First-principles data

MnCo2NiGa4 (R-3m) | r2SCAN | mean spins with what they induce (Mn): 3.4 μB | mean spins with what they induce (Co): 1.1 μB